First-principles data

Σ15 (5-12)[11-2] symmetric tilt grain boundary in diamond-cubic Ge by r2SCAN (remark: not checked against measurements; may depend on the cell's size) → W_sep 1.60 J/m²
Ir/Ir via interface, fcc (111) on both sides, with 12.1 H atoms/nm² at the interface, stacking from bottom to top, close-packed rows parallel, leads aligned by r2SCAN (remark: this method missed its lab check; an idealized interface; it has moments that may be an artifact) → work of separation along the weakest cleavage plane 3.65 J/m²